PBEsol predicts that monoclinic CoWMo₆ (space group C2/m) (remark: not the ground state; doubtful: the cell and its end members may not have kept one structure) has a mixing enthalpy with respect to Immm WMo₃ and Immm CoMo₃ of 15.03 meV atom⁻¹.